Calculated properties

cubic barium zirconium selenide in Pm-3m, #221 was studied in PET-MAD-S 1.6 (machine-learned potential), where its atomic volume equals 29.0 Å³/atom.
Within r2SCAN+rVV10, tetragonal Hf₄PdHg in P4/mmm, #123 is found to have a heat of formation of -0.37 eV atom⁻¹.
Within GGA-PBEsol, cubic Cd₃Sn in Pm-3m, #221 is found to have a compression modulus of 56 GPa.
Within vdW-DF3-opt1, YSc3P4 in Pm-3m is found to have a heat of formation of -1.59 eV atom⁻¹.